According to optB88-vdW, a neutral Nb vacancy in TaNbC2 (R3m) (28-atom cell, from the pure elements) (remark: doubtful: it includes the strain energy of another functional's geometry) has a formation energy of 5.77 eV.
At the r2SCAN+SOC level, a neutral Pt vacancy in NbMo5Pt2 (P-4m2) (32-atom cell, from the pure elements) (remark: doubtful: it includes the strain energy of another functional's geometry) shows a formation energy of 3.64 eV.
According to r2SCAN+rVV10, a neutral vacancy on the Se sublattice (site 3 of 4) in RbCrSnSe₄ (rubidium chromium tin selenide) (Pm, No. 6) (28-atom supercell, elemental reference states) has a formation energy of 2.42 eV.
At the r2SCAN level, a neutral O interstitial in MnCr2Se4 (Fd-3m) (28-atom cell, from the pure elements) shows a formation energy of -0.42 eV.